{"formula": "Nb2 Ta4 W3", "sg": "P-3m1", "xc": "DFT-r2SCAN", "intraband plasma frequency [eV]": 6.80, "Fermi velocity vF (rms) [×10⁵ m/s]": 5.71, "ρ0λ product [×10⁻¹⁶ Ω m²]": 6.71, "minimum plasma energy ħω_p [eV]": 6.21, "Drude plasma energy (maximum over directions) [eV]": 7.07, "figure of merit ρλ along the optimal transport axis [×10⁻¹⁶ Ω m²]": 6.30}
{"formula": "Sc4IrZn2Al", "sg": "R-3m", "xc": "DFT-r2SCAN", "intraband plasma frequency [eV]": 3.09, "Fermi velocity vF (rms) [×10⁵ m/s]": 3.43, "ρ0λ product [×10⁻¹⁶ Ω m²]": 19.4, "minimum plasma energy ħω_p [eV]": 2.93, "Drude plasma energy (maximum over directions) [eV]": 3.17, "figure of merit ρλ along the optimal transport axis [×10⁻¹⁶ Ω m²]": 18.7}
{"formula": "Ba2RhAu3Sn4", "sg": "P-4m2", "xc": "DFT-r2SCAN", "intraband plasma frequency [eV]": 4.38, "Fermi velocity vF (rms) [×10⁵ m/s]": 5.89, "ρ0λ product [×10⁻¹⁶ Ω m²]": 16.7, "minimum plasma energy ħω_p [eV]": 2.77, "Drude plasma energy (maximum over directions) [eV]": 5.00, "figure of merit ρλ along the optimal transport axis [×10⁻¹⁶ Ω m²]": 12.6}
{"formula": "In1 S2 Ta1", "sg": "P6_3/mmc", "xc": "DFT-r2SCAN", "intraband plasma frequency [eV]": 3.96, "Fermi velocity vF (rms) [×10⁵ m/s]": 5.97, "ρ0λ product [×10⁻¹⁶ Ω m²]": 20.5, "minimum plasma energy ħω_p [eV]": 3.13, "Drude plasma energy (maximum over directions) [eV]": 4.31, "figure of merit ρλ along the optimal transport axis [×10⁻¹⁶ Ω m²]": 16.6}
{"formula": "Cu4 Zn3", "sg": "R-3", "xc": "DFT-r2SCAN", "intraband plasma frequency [eV]": 8.93, "Fermi velocity vF (rms) [×10⁵ m/s]": 12.2, "ρ0λ product [×10⁻¹⁶ Ω m²]": 7.75, "minimum plasma energy ħω_p [eV]": 8.87, "Drude plasma energy (maximum over directions) [eV]": 8.95, "figure of merit ρλ along the optimal transport axis [×10⁻¹⁶ Ω m²]": 7.70}
{"formula": "In1 Pd1 Ti4", "sg": "P4/mmm", "xc": "DFT-r2SCAN", "intraband plasma frequency [eV]": 3.76, "Fermi velocity vF (rms) [×10⁵ m/s]": 3.96, "ρ0λ product [×10⁻¹⁶ Ω m²]": 14.0, "minimum plasma energy ħω_p [eV]": 2.61, "Drude plasma energy (maximum over directions) [eV]": 4.22, "figure of merit ρλ along the optimal transport axis [×10⁻¹⁶ Ω m²]": 11.4}
{"formula": "Au2 Ba8 In1 Pd1", "sg": "P2/m", "xc": "DFT-r2SCAN", "intraband plasma frequency [eV]": 1.78, "Fermi velocity vF (rms) [×10⁵ m/s]": 2.51, "ρ0λ product [×10⁻¹⁶ Ω m²]": 41.8, "minimum plasma energy ħω_p [eV]": 1.72, "Drude plasma energy (maximum over directions) [eV]": 1.88, "figure of merit ρλ along the optimal transport axis [×10⁻¹⁶ Ω m²]": 38.0}
{"formula": "ordered Hf0.1875Zr0.8125", "sg": "Amm2", "xc": "DFT-r2SCAN", "intraband plasma frequency [eV]": 3.75, "Fermi velocity vF (rms) [×10⁵ m/s]": 4.21, "ρ0λ product [×10⁻¹⁶ Ω m²]": 15.8, "minimum plasma energy ħω_p [eV]": 3.61, "Drude plasma energy (maximum over directions) [eV]": 3.88, "figure of merit ρλ along the optimal transport axis [×10⁻¹⁶ Ω m²]": 13.2}
{"formula": "Al1 Sc2 Y1", "sg": "P4/mmm", "xc": "DFT-r2SCAN", "intraband plasma frequency [eV]": 2.99, "Fermi velocity vF (rms) [×10⁵ m/s]": 3.39, "ρ0λ product [×10⁻¹⁶ Ω m²]": 19.9, "minimum plasma energy ħω_p [eV]": 2.81, "Drude plasma energy (maximum over directions) [eV]": 3.08, "figure of merit ρλ along the optimal transport axis [×10⁻¹⁶ Ω m²]": 18.6}
{"formula": "Ag2 Au1 Sc1", "sg": "Pmmn", "xc": "DFT-r2SCAN", "intraband plasma frequency [eV]": 4.17, "Fermi velocity vF (rms) [×10⁵ m/s]": 5.52, "ρ0λ product [×10⁻¹⁶ Ω m²]": 17.4, "minimum plasma energy ħω_p [eV]": 3.50, "Drude plasma energy (maximum over directions) [eV]": 4.50, "figure of merit ρλ along the optimal transport axis [×10⁻¹⁶ Ω m²]": 15.2}
{"formula": "Ag1 Ga5 Rh4", "sg": "P4/mmm", "xc": "DFT-r2SCAN", "intraband plasma frequency [eV]": 3.89, "Fermi velocity vF (rms) [×10⁵ m/s]": 4.81, "ρ0λ product [×10⁻¹⁶ Ω m²]": 18.3, "minimum plasma energy ħω_p [eV]": 3.79, "Drude plasma energy (maximum over directions) [eV]": 3.94, "figure of merit ρλ along the optimal transport axis [×10⁻¹⁶ Ω m²]": 17.6}
{"formula": "Na2PdAuIn4", "sg": "Amm2", "xc": "DFT-r2SCAN", "intraband plasma frequency [eV]": 4.85, "Fermi velocity vF (rms) [×10⁵ m/s]": 7.52, "ρ0λ product [×10⁻¹⁶ Ω m²]": 16.7, "minimum plasma energy ħω_p [eV]": 3.99, "Drude plasma energy (maximum over directions) [eV]": 5.27, "figure of merit ρλ along the optimal transport axis [×10⁻¹⁶ Ω m²]": 14.5}
{"formula": "AlB2-type HfB2", "sg": "P6/mmm", "xc": "DFT-r2SCAN", "intraband plasma frequency [eV]": 4.86, "Fermi velocity vF (rms) [×10⁵ m/s]": 10.3, "ρ0λ product [×10⁻¹⁶ Ω m²]": 21.9, "minimum plasma energy ħω_p [eV]": 4.72, "Drude plasma energy (maximum over directions) [eV]": 4.92, "figure of merit ρλ along the optimal transport axis [×10⁻¹⁶ Ω m²]": 21.3}
{"formula": "B2 Nb1 Ru5 Sc2", "sg": "P4/mbm", "xc": "DFT-r2SCAN", "intraband plasma frequency [eV]": 3.85, "Fermi velocity vF (rms) [×10⁵ m/s]": 3.62, "ρ0λ product [×10⁻¹⁶ Ω m²]": 13.5, "minimum plasma energy ħω_p [eV]": 2.84, "Drude plasma energy (maximum over directions) [eV]": 5.33, "figure of merit ρλ along the optimal transport axis [×10⁻¹⁶ Ω m²]": 7.60}
{"formula": "Mg2Ag5", "sg": "C2/c", "xc": "DFT-r2SCAN", "intraband plasma frequency [eV]": 7.16, "Fermi velocity vF (rms) [×10⁵ m/s]": 11.4, "ρ0λ product [×10⁻¹⁶ Ω m²]": 11.5, "minimum plasma energy ħω_p [eV]": 6.13, "Drude plasma energy (maximum over directions) [eV]": 7.79, "figure of merit ρλ along the optimal transport axis [×10⁻¹⁶ Ω m²]": 9.88}
{"formula": "N3 Sc1 Ti2", "sg": "Immm", "xc": "DFT-r2SCAN", "intraband plasma frequency [eV]": 6.06, "Fermi velocity vF (rms) [×10⁵ m/s]": 6.45, "ρ0λ product [×10⁻¹⁶ Ω m²]": 8.92, "minimum plasma energy ħω_p [eV]": 5.29, "Drude plasma energy (maximum over directions) [eV]": 6.55, "figure of merit ρλ along the optimal transport axis [×10⁻¹⁶ Ω m²]": 7.91}
{"formula": "Ga1 Mg2 Ni2", "sg": "C2/c", "xc": "DFT-r2SCAN", "intraband plasma frequency [eV]": 3.92, "Fermi velocity vF (rms) [×10⁵ m/s]": 5.31, "ρ0λ product [×10⁻¹⁶ Ω m²]": 18.8, "minimum plasma energy ħω_p [eV]": 3.02, "Drude plasma energy (maximum over directions) [eV]": 5.23, "figure of merit ρλ along the optimal transport axis [×10⁻¹⁶ Ω m²]": 11.6}
{"formula": "Cu6 Sn1 Zn1", "sg": "P-6m2", "xc": "DFT-r2SCAN", "intraband plasma frequency [eV]": 7.32, "Fermi velocity vF (rms) [×10⁵ m/s]": 9.28, "ρ0λ product [×10⁻¹⁶ Ω m²]": 9.06, "minimum plasma energy ħω_p [eV]": 6.88, "Drude plasma energy (maximum over directions) [eV]": 8.14, "figure of merit ρλ along the optimal transport axis [×10⁻¹⁶ Ω m²]": 7.58}
{"formula": "Al1 Rh1 Ti1 Zn1", "sg": "F-43m", "xc": "DFT-r2SCAN", "intraband plasma frequency [eV]": 0.53, "Fermi velocity vF (rms) [×10⁵ m/s]": 1.35, "ρ0λ product [×10⁻¹⁶ Ω m²]": 259}
{"formula": "In1 Pt4", "sg": "I4/m", "xc": "DFT-r2SCAN", "intraband plasma frequency [eV]": 3.88, "Fermi velocity vF (rms) [×10⁵ m/s]": 3.33, "ρ0λ product [×10⁻¹⁶ Ω m²]": 13.8, "minimum plasma energy ħω_p [eV]": 3.71, "Drude plasma energy (maximum over directions) [eV]": 3.96, "figure of merit ρλ along the optimal transport axis [×10⁻¹⁶ Ω m²]": 13.7}
{"formula": "Y2MnIr4Ge3", "sg": "P-4m2", "xc": "DFT-r2SCAN", "intraband plasma frequency [eV]": 2.18, "Fermi velocity vF (rms) [×10⁵ m/s]": 2.51, "ρ0λ product [×10⁻¹⁶ Ω m²]": 31.9, "minimum plasma energy ħω_p [eV]": 1.78, "Drude plasma energy (maximum over directions) [eV]": 2.35, "figure of merit ρλ along the optimal transport axis [×10⁻¹⁶ Ω m²]": 28.2}
{"formula": "Bi2 Ni1 O8 Te1", "sg": "Cmmm", "xc": "r2SCAN+U", "intraband plasma frequency [eV]": 1.93, "Fermi velocity vF (rms) [×10⁵ m/s]": 2.99, "ρ0λ product [×10⁻¹⁶ Ω m²]": 42.6, "minimum plasma energy ħω_p [eV]": 1.13, "Drude plasma energy (maximum over directions) [eV]": 2.26, "figure of merit ρλ along the optimal transport axis [×10⁻¹⁶ Ω m²]": 30.5}
{"formula": "B1 Pd3 Sr1", "sg": "I4mm", "xc": "DFT-r2SCAN", "intraband plasma frequency [eV]": 4.16, "Fermi velocity vF (rms) [×10⁵ m/s]": 5.52, "ρ0λ product [×10⁻¹⁶ Ω m²]": 17.4, "minimum plasma energy ħω_p [eV]": 3.68, "Drude plasma energy (maximum over directions) [eV]": 4.99, "figure of merit ρλ along the optimal transport axis [×10⁻¹⁶ Ω m²]": 12.1}
{"formula": "Hf2Pd2Ag2InAl", "sg": "P-4m2", "xc": "DFT-r2SCAN", "intraband plasma frequency [eV]": 4.06, "Fermi velocity vF (rms) [×10⁵ m/s]": 5.71, "ρ0λ product [×10⁻¹⁶ Ω m²]": 17.7, "minimum plasma energy ħω_p [eV]": 3.76, "Drude plasma energy (maximum over directions) [eV]": 4.20, "figure of merit ρλ along the optimal transport axis [×10⁻¹⁶ Ω m²]": 16.6}